Computed values

1. AlGa2BP3Sb (No. 156), SL with (m, n) = (1, 1): HSE06 (remark: doubtful: it includes the strain energy of another functional's geometry) E_f -0.12 eV atom⁻¹
2. AgCdZn4NiFe (No. 47), SL with (m, n) = (1, 1): PET-OMat-S (machine-learned potential) E_f 0.04 eV atom⁻¹
3. TlNb3 (No. 223): r²SCAN E_f 0.14 eV atom⁻¹
4. Ni3Ti2 (No. 139): HSE06 E_f -0.40 eV atom⁻¹